crystal	symmetry	system	method	remark	result
ReO3-type uranium trioxide	-	(100)-oriented surface, on: anion	DFT-r2SCAN	-	ΔE_H* (anion site) -0.38 eV
Mg2Ni2Ta2O9	P3c1, No. 158	(10-12)-oriented surface	r2SCAN+U	-	specific surface energy 1.29 J/m²
BaCaZn	P4/nmm	-	DFT-r2SCAN	the magnetic order is undecided	magnetic moment per atom 0.02 μ_B/atom
famatinite-type Ga3AlAs4	-	-	DFT-r2SCAN	-	modulus of rigidity 47 GPa; elastic modulus 116 GPa